First-principles data

We ran r²SCAN on Co2Ni7 (P-31m) and found that its calculated VBM–CBM gap is 0.00 eV. When TlBaSn2N2 (P-3m1) is calculated with r2SCAN+rVV10, the D_calc is 7.95 g/cm^3, the decomposition energy (negative if stable) is 216 meV per atom, the cohesion energy is 3.68 eV atom⁻¹ and the density of states at the Fermi level is 0.27 per eV per atom. We ran HSE06 on Sr3SnO5 (Imma) and found that its calculated VBM–CBM gap is 4.45 eV. When CdAlSbSe (R3m) is calculated with r²SCAN, the mean atomic volume is 29.0 Å³/atom. We ran r²SCAN on In7SnGe7BO28 (P1) and found that its mean atomic volume is 12.5 Å³/atom. When Fe2Co3NiCuTe (R-3m) is calculated with r²SCAN, the formation energy is -0.11 eV atom⁻¹. We ran HSEsol on magnesium diarsenate (Mg2As2O7) (Fd-3m) and found that its formation energy is -1.91 eV atom⁻¹. When Sc2TiGa (P-3m1) is calculated with r²SCAN, the incompressibility is 79 GPa. When Zn2Be2Se3S (Pmn21) is calculated with derived from a search for surface states (r2SCAN) (remark: may differ on a face or cut of like energy), the surface band gap as a percentage of the bulk gap at the semi-local level is 100 %. We ran r2SCAN+rVV10 on CaBi4O9 (P2/c) and found that its incompressibility is 84 GPa. When fluorite-type lanthanum dihydride (ISPIN = 1) is calculated with r²SCAN, the formation energy is -0.74 eV atom⁻¹. Measurements on LaH2 (Fm-3m) find a formation enthalpy of -48.3 kcal/mol (298 K). We ran r²SCAN on a dilute solid solution of arsenic in platinum digermanide (PtGe2) (Fm-3m) and found that its solution energy of As on the Ge site is 0.32 eV, its Ge-site substitutional solution enthalpy of As at solute saturation is 0.72 eV and its misfit volume of substitutional arsenic on the germanium sublattice is 1.8 Å3. We ran HSE06 with spin-orbit coupling where it matters, at 300 K on Ca2SbI (R-3m) and found that its valence-band DOS effective mass md* from HSE06 is 0.61 mₑ. We ran r²SCAN on a (10-14)-oriented surface of Ge2TeSe (R3m) and found that its surface energy γ is 0.20 J/m^2. We ran r²SCAN on a (0 0 1)-oriented surface of Pa2SnO6 (P-1) and found that its ionization energy is 5.41 eV. We ran r2SCAN+rVV10 on a (1 0 -3)-oriented surface of RhAs11S12Br12 (P1) and found that its surface energy γ is 0.25 J/m^2.